DFT results

| formula | functional | remark | result |
|---|---|---|---|
| isolated Mo adatom on Al(111) with 25% Zr in the top layer | transition-state theory on RPBE with r2SCAN+rVV10's prefactor | not checked against measurements; a lower route may have been missed; the adatom is metastable, as it's lower once it enters or rearranges the surface; functionals disagree on its spin; the added element's arrangement is assumed; only a scale, as the barrier is under 3 kT | rate per path of hopping in the easiest direction (400 °C) 1.6e+11 s⁻¹ |
| O monomer on Pd(100) | transition-state theory on RPBE with PBEsol's prefactor | the same calculation in r2SCAN+rVV10 missed its lab check on barriers; the slab's magnetism may be an artefact; only a scale, as the barrier is under 3 kT | rate per path of hopping in the easiest direction (250 °C) 1.2e+11 s⁻¹; rate per path of hopping in the easiest direction (400 °C) 2.3e+11 s⁻¹ |
| Ge monomer on Mo(100) | transition-state theory on PBEsol | the same calculation in r2SCAN+rVV10 missed its lab check on barriers | rate per path of hopping in the easiest direction (25 °C) 1.2e-17 s⁻¹; rate per path of hopping in the easiest direction (100 °C) 1.1e-11 s⁻¹; rate per path of hopping in the easiest direction (250 °C) 6.7e-05 s⁻¹; rate per path of hopping in the easiest direction (400 °C) 0.39 s⁻¹ |
| Ag/Ir(111) (single adatom, 3% biaxial tensile strain) | transition-state theory on RPBE with r2SCAN+rVV10's prefactor | not checked against measurements | rate per path of hopping in the easiest direction (25 °C) 3.3e+10 s⁻¹; rate per path of hopping in the easiest direction (100 °C) 7e+10 s⁻¹ |